amorphous 1:3:6 indium-gallium-zinc oxide, O atom (bonded to 1 Ga and 3 Zn; 3.21 Å from the defect) at an O vacancy (charge 0; the missing O was bonded to 1 Ga and 3 Zn; nearest metals Ga at 1.6 Å, Zn at 1.6 Å, Zn at 2.1 Å, Zn at 2.4 Å and Ga at 3.4 Å)
functional: r2SCAN meta-GGA
remark: not checked against measurements; a learned potential made the glass; with the core hole its sign may differ
initial-state oxygen 1s core-electron binding energy minus its mean value in the film without defects: 0.59 eV
initial-state chemical shift of the O 1s XPS binding energy from the same atom's defect-free value: -0.09 eV

non-crystalline Ga-Zn oxide of metal composition Ga:Zn = 5:1, O atom (bonded to 3 Ga; 3.37 Å from the defect) at an O vacancy (charge +2; the missing O was bonded to 2 Ga and 1 Zn; nearest metals Ga at 2.0 Å, Ga at 2.1 Å, Zn at 2.5 Å, Ga at 3.6 Å and Zn at 3.7 Å)
functional: r2SCAN meta-GGA
remark: not checked against measurements; a learned potential made the glass; without the cell's charged background, about 0.2 eV higher per unit of positive charge; with the core hole its sign may differ
initial-state oxygen 1s core-electron binding energy minus its mean value in the film without defects: 0.50 eV
initial-state chemical shift of the O 1s XPS binding energy from the same atom's defect-free value: -0.19 eV

amorphous In-Ga oxide (In:Ga = 1:5), O atom (bonded to 1 In and 2 Ga; to 1 In and 1 Ga without the defect; 2.56 Å from the defect) at an O vacancy (charge 0; the missing O was bonded to 4 Ga; nearest metals Ga at 1.5 Å, Ga at 2.0 Å, Ga at 2.3 Å, Ga at 2.4 Å and Ga at 3.3 Å)
functional: r2SCAN meta-GGA
remark: not checked against measurements; a learned potential made the glass; with the core hole its sign may differ
initial-state oxygen 1s core-electron binding energy minus its mean value in the film without defects: -0.22 eV
initial-state chemical shift of the O 1s XPS binding energy from the same atom's defect-free value: 0.23 eV

amorphous 1:4:1 indium-gallium-zinc oxide, O atom (bonded to 1 In and 2 Ga; 2.99 Å from the defect) at an O vacancy (charge 0; the missing O was bonded to 1 In, 1 Ga and 1 Zn; nearest metals Ga at 1.5 Å, In at 1.6 Å, Zn at 2.2 Å, Ga at 3.3 Å and Ga at 3.6 Å)
functional: r2SCAN meta-GGA
remark: not checked against measurements; a learned potential made the glass; with the core hole its sign may differ
initial-state oxygen 1s core-electron binding energy minus its mean value in the film without defects: 0.32 eV
initial-state chemical shift of the O 1s XPS binding energy from the same atom's defect-free value: 0.13 eV

am-Ga2O3, O atom (bonded to 3 Ga; 2.98 Å from the defect) at an O vacancy (charge 0; the missing O was bonded to 3 Ga; nearest metals Ga at 1.4 Å, Ga at 1.7 Å, Ga at 2.3 Å, Ga at 3.0 Å and Ga at 3.6 Å)
functional: r2SCAN meta-GGA
remark: not checked against measurements; a learned potential made the glass; with the core hole its sign may differ
initial-state oxygen 1s core-electron binding energy minus its mean value in the film without defects: -0.03 eV
initial-state chemical shift of the O 1s XPS binding energy from the same atom's defect-free value: -0.39 eV

non-crystalline In-Zn oxide of metal composition In:Zn = 1:2, O atom (bonded to 2 In and 1 Zn; to 2 In and 2 Zn without the defect; 2.70 Å from the defect) at an O vacancy holding two H (charge 0; as two H on metals; the missing O was bonded to 2 In and 1 Zn; nearest metals Zn at 1.8 Å, In at 1.9 Å, In at 2.4 Å, In at 3.1 Å and Zn at 3.6 Å)
functional: r2SCAN meta-GGA
remark: not checked against measurements; a learned potential made the glass; with the core hole its sign may differ
initial-state oxygen 1s core-electron binding energy minus its mean value in the film without defects: -0.19 eV
initial-state chemical shift of the O 1s XPS binding energy from the same atom's defect-free value: -0.29 eV

non-crystalline In-Zn oxide of metal composition In:Zn = 5:1, O atom (bonded to 4 In; 3.56 Å from the defect) at an O vacancy holding one H (charge +1; as H on metal; the missing O was bonded to 3 In and 1 Zn; nearest metals In at 1.8 Å, In at 2.0 Å, Zn at 2.2 Å, In at 2.4 Å and In at 3.4 Å)
functional: r2SCAN meta-GGA
remark: not checked against measurements; a learned potential made the glass; includes a lasting rearrangement of the glass; without the cell's charged background, about 0.2 eV higher per unit of positive charge; with the core hole its sign may differ
initial-state oxygen 1s core-electron binding energy minus its mean value in the film without defects: 0.49 eV
initial-state chemical shift of the O 1s XPS binding energy from the same atom's defect-free value: -0.01 eV

amorphous InGaZnO4 (cooled at 270 K/ps), O atom (bonded to 1 In, 1 Ga and 2 Zn; 3.06 Å from the defect) at an O vacancy with one H 4.0 Å away (charge +1; as H on metal; the missing O was bonded to 1 In and 2 Zn; the metals nearest to the vacant site are Zn at 1.8 Å, In at 2.2 Å, Zn at 2.3 Å, In at 2.8 Å and Ga at 3.1 Å)
functional: r2SCAN meta-GGA
remark: not checked against measurements; a learned potential made the glass; includes a lasting rearrangement of the glass; without the cell's charged background, about 0.2 eV higher per unit of positive charge; with the core hole its sign may differ
initial-state oxygen 1s core-electron binding energy minus its mean value in the film without defects: 0.49 eV
initial-state chemical shift of the O 1s XPS binding energy from the same atom's defect-free value: 0.15 eV

amorphous 2:1:3 indium-gallium-zinc oxide, O atom (bonded to 2 In and 2 Zn; 2.97 Å from the defect) at an O vacancy holding two H (charge +2; as one H on metal and a hydroxyl; the missing O was bonded to 3 In and 1 Zn; nearest metals In at 2.1 Å, In at 2.1 Å, Zn at 2.5 Å, In at 2.6 Å and Zn at 3.2 Å)
functional: r2SCAN meta-GGA
remark: not checked against measurements; a learned potential made the glass; without the cell's charged background, about 0.2 eV higher per unit of positive charge; with the core hole its sign may differ
initial-state oxygen 1s core-electron binding energy minus its mean value in the film without defects: 0.23 eV
initial-state chemical shift of the O 1s XPS binding energy from the same atom's defect-free value: 0.04 eV

amorphous 3:1:1 indium-gallium-zinc oxide, O atom (bonded to 3 In; 3.14 Å from the defect) at interstitial H (charge -1; as a hydroxyl; nearest metals Zn at 2.6 Å, In at 2.9 Å, In at 2.9 Å, Ga at 3.0 Å and In at 3.1 Å)
functional: r2SCAN meta-GGA
remark: not checked against measurements; a learned potential made the glass; it may ionize in a larger cell; metals trap two of the electrons, and in HSE06 such forms are almost never as stable as charge +1; without the cell's charged background, about 0.2 eV higher per unit of positive charge; with the core hole its sign may differ
initial-state oxygen 1s core-electron binding energy minus its mean value in the film without defects: -0.22 eV
initial-state chemical shift of the O 1s XPS binding energy from the same atom's defect-free value: -0.15 eV

amorphous Ga-Zn oxide (Ga:Zn = 1:1), O atom (bonded to 1 Ga and 2 Zn; 3.86 Å from the defect) at interstitial H (charge -1; as a hydroxyl; nearest metals Zn at 2.6 Å, Ga at 2.6 Å, Zn at 2.7 Å, Zn at 2.8 Å and Ga at 2.9 Å)
functional: r2SCAN meta-GGA
remark: not checked against measurements; a learned potential made the glass; metals trap two of the electrons; without the cell's charged background, about 0.2 eV higher per unit of positive charge; with the core hole its sign may differ
initial-state oxygen 1s core-electron binding energy minus its mean value in the film without defects: -0.65 eV
initial-state chemical shift of the O 1s XPS binding energy from the same atom's defect-free value: -0.18 eV

amorphous 3:2:1 indium-gallium-zinc oxide, O atom (of a hydroxyl; neighbours Ga at 1.96 Å (which has 5 O), In at 2.21 Å (5 O), In at 2.46 Å (6 O); H at 0.974 Å; 0.97 Å from the defect) at an O vacancy holding two H (charge +2; as one H on metal and a hydroxyl; the missing O was bonded to 2 In and 2 Ga; nearest metals Ga at 1.7 Å, In at 2.3 Å, In at 2.4 Å, Ga at 2.6 Å and In at 3.5 Å)
functional: r2SCAN meta-GGA
remark: not checked against measurements; a learned potential made the glass; without the cell's charged background, about 0.2 eV higher per unit of positive charge; with the core hole its sign may differ
initial-state oxygen 1s core-electron binding energy minus its mean value in the film without defects: 0.77 eV
initial-state chemical shift of the O 1s XPS binding energy from the same atom's defect-free value: 1.68 eV

non-crystalline In-Ga oxide of metal composition In:Ga = 2:1, O atom (bonded to 2 In and 2 Ga; 4.00 Å from the defect) at interstitial H (charge -1; as H on metal; nearest metals Ga at 1.5 Å, In at 2.5 Å, Ga at 2.6 Å, Ga at 3.1 Å and In at 3.4 Å)
functional: r2SCAN meta-GGA
remark: not checked against measurements; a learned potential made the glass; usually not the lowest form at this charge; includes a lasting rearrangement of the glass; without the cell's charged background, about 0.2 eV higher per unit of positive charge; with the core hole its sign may differ
initial-state oxygen 1s core-electron binding energy minus its mean value in the film without defects: 0.35 eV
initial-state chemical shift of the O 1s XPS binding energy from the same atom's defect-free value: -0.06 eV

amorphous 1:3:2 indium-gallium-zinc oxide, O atom (bonded to 2 Ga and 1 Zn; 3.56 Å from the defect) at an O vacancy holding one H (charge -1; as H on metal; the missing O was bonded to 2 Ga and 2 Zn; nearest metals Ga at 1.8 Å, Zn at 2.2 Å, Ga at 2.4 Å, Zn at 3.3 Å and Ga at 3.6 Å)
functional: r2SCAN meta-GGA
remark: not checked against measurements; a learned potential made the glass; metals trap two of the electrons, and in HSE06 such forms are almost never as stable as charge +1; without the cell's charged background, about 0.2 eV higher per unit of positive charge; with the core hole its sign may differ
initial-state oxygen 1s core-electron binding energy minus its mean value in the film without defects: 0.45 eV
initial-state chemical shift of the O 1s XPS binding energy from the same atom's defect-free value: 0.21 eV

non-crystalline Ga-Zn oxide of metal composition Ga:Zn = 1:2, O atom (bonded to 1 Ga and 3 Zn; 3.08 Å from the defect) at an O vacancy holding two H (charge 0; as two H on metals; the missing O was bonded to 4 Zn; nearest metals Zn at 1.6 Å, Zn at 1.8 Å, Zn at 2.3 Å, Zn at 2.6 Å and Zn at 3.4 Å)
functional: r2SCAN meta-GGA
remark: not checked against measurements; a learned potential made the glass; with the core hole its sign may differ
initial-state oxygen 1s core-electron binding energy minus its mean value in the film without defects: 0.34 eV
initial-state chemical shift of the O 1s XPS binding energy from the same atom's defect-free value: -0.08 eV

amorphous In-Ga-Zn oxide (In:Ga:Zn = 3:1:2), O atom (bonded to 2 In and 2 Zn; 3.40 Å from the defect) at interstitial H (charge +1; as a hydroxyl; nearest metals Zn at 2.4 Å, Zn at 2.5 Å, Zn at 2.7 Å, Zn at 2.8 Å and Ga at 3.1 Å)
functional: r2SCAN meta-GGA
remark: not checked against measurements; a learned potential made the glass; without the cell's charged background, about 0.2 eV higher per unit of positive charge; with the core hole its sign may differ
initial-state oxygen 1s core-electron binding energy minus its mean value in the film without defects: 0.15 eV
initial-state chemical shift of the O 1s XPS binding energy from the same atom's defect-free value: -0.18 eV

amorphous 5:1:6 indium-gallium-zinc oxide, O atom (bonded to 4 Zn; 3.97 Å from the defect) at an O vacancy with one H 2.7 Å away (charge -1; as H on metal; the missing O was bonded to 2 In and 2 Zn; the metals nearest to the vacant site are In at 1.7 Å, Zn at 1.9 Å, In at 2.0 Å, Zn at 2.7 Å and Ga at 3.6 Å)
functional: r2SCAN meta-GGA
remark: not checked against measurements; a learned potential made the glass; it may ionize in a larger cell; metals trap two of the electrons, and in HSE06 such forms are almost never as stable as charge +1; without the cell's charged background, about 0.2 eV higher per unit of positive charge; with the core hole its sign may differ
initial-state oxygen 1s core-electron binding energy minus its mean value in the film without defects: 0.65 eV
initial-state chemical shift of the O 1s XPS binding energy from the same atom's defect-free value: 0.00 eV

amorphous In-Ga-Zn oxide (In:Ga:Zn = 5:1:3), O atom (bonded to 3 In and 1 Zn; 3.12 Å from the defect) at an O vacancy holding one H (charge +1; as H on metal; the missing O was bonded to 2 In and 2 Zn; nearest metals Zn at 1.8 Å, In at 2.2 Å, In at 2.2 Å, Zn at 2.9 Å and Zn at 3.5 Å)
functional: r2SCAN meta-GGA
remark: not checked against measurements; a learned potential made the glass; without the cell's charged background, about 0.2 eV higher per unit of positive charge; with the core hole its sign may differ
initial-state oxygen 1s core-electron binding energy minus its mean value in the film without defects: 0.41 eV
initial-state chemical shift of the O 1s XPS binding energy from the same atom's defect-free value: 0.04 eV

non-crystalline Ga-Zn oxide of metal composition Ga:Zn = 1:5, O atom (bonded to 1 Ga and 3 Zn; 3.49 Å from the defect) at an O vacancy holding one H (charge -1; as H on metal; the missing O was bonded to 4 Zn; nearest metals Zn at 1.6 Å, Zn at 1.7 Å, Zn at 1.7 Å, Zn at 2.2 Å and Zn at 3.5 Å)
functional: r2SCAN meta-GGA
remark: not checked against measurements; a learned potential made the glass; metals trap two of the electrons, and in HSE06 such forms are almost never as stable as charge +1; without the cell's charged background, about 0.2 eV higher per unit of positive charge; with the core hole its sign may differ
initial-state oxygen 1s core-electron binding energy minus its mean value in the film without defects: 0.32 eV
initial-state chemical shift of the O 1s XPS binding energy from the same atom's defect-free value: -0.15 eV

amorphous In-Ga-Zn oxide (In:Ga:Zn = 2:3:1), O atom (bonded to 2 Ga and 1 Zn; 2.92 Å from the defect) at interstitial H (charge -1; as H on metal; nearest metals Zn at 1.6 Å, Zn at 1.8 Å, In at 2.6 Å, Ga at 3.1 Å and Ga at 3.4 Å)
functional: r2SCAN meta-GGA
remark: not checked against measurements; a learned potential made the glass; usually not the lowest form at this charge; includes a lasting rearrangement of the glass; without the cell's charged background, about 0.2 eV higher per unit of positive charge; with the core hole its sign may differ
initial-state oxygen 1s core-electron binding energy minus its mean value in the film without defects: 0.04 eV
initial-state chemical shift of the O 1s XPS binding energy from the same atom's defect-free value: 0.17 eV

non-crystalline In-Zn oxide of metal composition In:Zn = 1:1, O atom (bonded to 3 In; to 4 In without the defect; 3.91 Å from the defect) at an O vacancy holding two H (charge +2; as one H on metal and a hydroxyl; the missing O was bonded to 2 In and 2 Zn; nearest metals Zn at 1.9 Å, In at 2.1 Å, Zn at 2.6 Å, In at 3.0 Å and In at 3.6 Å)
functional: r2SCAN meta-GGA
remark: not checked against measurements; a learned potential made the glass; without the cell's charged background, about 0.2 eV higher per unit of positive charge; with the core hole its sign may differ
initial-state oxygen 1s core-electron binding energy minus its mean value in the film without defects: -0.18 eV
initial-state chemical shift of the O 1s XPS binding energy from the same atom's defect-free value: -0.10 eV

amorphous 2:1:2 indium-gallium-zinc oxide, O atom (bonded to 2 In and 2 Zn; 3.26 Å from the defect) at an O vacancy holding one H (charge -1; as H on metal; the missing O was bonded to 2 In and 2 Zn; nearest metals In at 2.0 Å, Zn at 2.0 Å, In at 2.1 Å, Zn at 2.3 Å and Ga at 3.4 Å)
functional: r2SCAN meta-GGA
remark: not checked against measurements; a learned potential made the glass; it may ionize in a larger cell; metals trap two of the electrons, and in HSE06 such forms are almost never as stable as charge +1; without the cell's charged background, about 0.2 eV higher per unit of positive charge; with the core hole its sign may differ
initial-state oxygen 1s core-electron binding energy minus its mean value in the film without defects: 0.05 eV
initial-state chemical shift of the O 1s XPS binding energy from the same atom's defect-free value: -0.10 eV

amorphous 4:1:1 indium-gallium-zinc oxide, O atom (bonded to 2 In and 2 Ga; 2.88 Å from the defect) at interstitial H (charge -1; as a hydroxyl; nearest metals Zn at 2.4 Å, In at 2.7 Å, In at 3.1 Å, Ga at 3.1 Å and Ga at 3.2 Å)
functional: r2SCAN meta-GGA
remark: not checked against measurements; a learned potential made the glass; it may ionize in a larger cell; metals trap two of the electrons, and in HSE06 such forms are almost never as stable as charge +1; includes a lasting rearrangement of the glass; without the cell's charged background, about 0.2 eV higher per unit of positive charge; with the core hole its sign may differ
initial-state oxygen 1s core-electron binding energy minus its mean value in the film without defects: -0.22 eV
initial-state chemical shift of the O 1s XPS binding energy from the same atom's defect-free value: -0.06 eV

non-crystalline In-Ga oxide of metal composition In:Ga = 1:2, O atom (bonded to 3 In; 3.08 Å from the defect) at an O vacancy holding one H (charge +1; as H on metal; the missing O was bonded to 1 In and 2 Ga; nearest metals Ga at 1.7 Å, In at 2.2 Å, Ga at 2.4 Å, In at 3.2 Å and Ga at 3.6 Å)
functional: r2SCAN meta-GGA
remark: not checked against measurements; a learned potential made the glass; without the cell's charged background, about 0.2 eV higher per unit of positive charge; with the core hole its sign may differ
initial-state oxygen 1s core-electron binding energy minus its mean value in the film without defects: -0.50 eV
initial-state chemical shift of the O 1s XPS binding energy from the same atom's defect-free value: 0.03 eV

amorphous Ga-Zn oxide (Ga:Zn = 2:1), O atom (bonded to 3 Ga and 1 Zn; to 2 Ga and 1 Zn without the defect; 3.73 Å from the defect) at interstitial H (charge -1; as a hydroxyl; nearest metals Ga at 2.4 Å, Zn at 2.5 Å, Zn at 2.6 Å, Zn at 2.6 Å and Ga at 2.7 Å)
functional: r2SCAN meta-GGA
remark: not checked against measurements; a learned potential made the glass; metals trap two of the electrons; includes a lasting rearrangement of the glass; without the cell's charged background, about 0.2 eV higher per unit of positive charge; with the core hole its sign may differ
initial-state oxygen 1s core-electron binding energy minus its mean value in the film without defects: 0.63 eV
initial-state chemical shift of the O 1s XPS binding energy from the same atom's defect-free value: 0.75 eV

non-crystalline In-Ga oxide of metal composition In:Ga = 1:1, O atom (bonded to 3 Ga; 3.40 Å from the defect) at interstitial H (charge +1; as a hydroxyl; nearest metals Ga at 2.4 Å, Ga at 2.7 Å, In at 2.8 Å, In at 2.8 Å and In at 2.8 Å)
functional: r2SCAN meta-GGA
remark: not checked against measurements; a learned potential made the glass; without the cell's charged background, about 0.2 eV higher per unit of positive charge; with the core hole its sign may differ
initial-state oxygen 1s core-electron binding energy minus its mean value in the film without defects: 1.09 eV
initial-state chemical shift of the O 1s XPS binding energy from the same atom's defect-free value: 0.11 eV

non-crystalline In-Zn oxide of metal composition In:Zn = 1:3, O atom (bonded to 2 In and 2 Zn; to 1 In and 3 Zn without the defect; 2.99 Å from the defect) at interstitial H (charge +1; as a hydroxyl; nearest metals Zn at 2.3 Å, Zn at 2.5 Å, In at 2.6 Å, In at 2.9 Å and Zn at 2.9 Å)
functional: r2SCAN meta-GGA
remark: not checked against measurements; a learned potential made the glass; includes a lasting rearrangement of the glass; without the cell's charged background, about 0.2 eV higher per unit of positive charge; with the core hole its sign may differ
initial-state oxygen 1s core-electron binding energy minus its mean value in the film without defects: -0.32 eV
initial-state chemical shift of the O 1s XPS binding energy from the same atom's defect-free value: -0.13 eV

amorphous In-Zn oxide (In:Zn = 1:5), O atom (bonded to 4 Zn; 3.73 Å from the defect) at interstitial H (charge -1; as H on metal; nearest metals In at 1.8 Å, Zn at 2.7 Å, In at 2.8 Å, Zn at 2.9 Å and Zn at 2.9 Å)
functional: r2SCAN meta-GGA
remark: not checked against measurements; a learned potential made the glass; usually not the lowest form at this charge; includes a lasting rearrangement of the glass; without the cell's charged background, about 0.2 eV higher per unit of positive charge; with the core hole its sign may differ
initial-state oxygen 1s core-electron binding energy minus its mean value in the film without defects: 0.34 eV
initial-state chemical shift of the O 1s XPS binding energy from the same atom's defect-free value: 0.02 eV

am-In2O3, O atom (bonded to 4 In; 2.81 Å from the defect) at interstitial H (charge -1; as a hydroxyl; nearest metals In at 2.5 Å, In at 2.6 Å, In at 2.8 Å, In at 2.8 Å and In at 3.0 Å)
functional: r2SCAN meta-GGA
remark: not checked against measurements; a learned potential made the glass; it may ionize in a larger cell; metals trap two of the electrons, and in HSE06 such forms are almost never as stable as charge +1; includes a lasting rearrangement of the glass; without the cell's charged background, about 0.2 eV higher per unit of positive charge; with the core hole its sign may differ
initial-state oxygen 1s core-electron binding energy minus its mean value in the film without defects: 0.14 eV
initial-state chemical shift of the O 1s XPS binding energy from the same atom's defect-free value: -0.33 eV

non-crystalline In-Zn oxide of metal composition In:Zn = 2:1, O atom (bonded to 2 In and 1 Zn; to 2 In and 2 Zn without the defect; 3.99 Å from the defect) at an O vacancy (charge +2; the missing O was bonded to 3 In and 1 Zn; nearest metals In at 2.3 Å, In at 2.3 Å, In at 2.6 Å, Zn at 2.7 Å and In at 3.3 Å)
functional: r2SCAN meta-GGA
remark: not checked against measurements; a learned potential made the glass; includes a lasting rearrangement of the glass; without the cell's charged background, about 0.2 eV higher per unit of positive charge; with the core hole its sign may differ
initial-state oxygen 1s core-electron binding energy minus its mean value in the film without defects: -0.46 eV
initial-state chemical shift of the O 1s XPS binding energy from the same atom's defect-free value: -0.37 eV

amorphous 10:1:1 indium-gallium-zinc oxide, O atom (bonded to 4 In; 3.31 Å from the defect) at an O vacancy (charge +2; the missing O was bonded to 3 In and 1 Ga; nearest metals Ga at 2.0 Å, In at 2.3 Å, In at 2.4 Å, In at 2.9 Å and In at 3.5 Å)
functional: r2SCAN meta-GGA
remark: not checked against measurements; a learned potential made the glass; includes a lasting rearrangement of the glass; without the cell's charged background, about 0.2 eV higher per unit of positive charge; with the core hole its sign may differ
initial-state oxygen 1s core-electron binding energy minus its mean value in the film without defects: -0.11 eV
initial-state chemical shift of the O 1s XPS binding energy from the same atom's defect-free value: -0.17 eV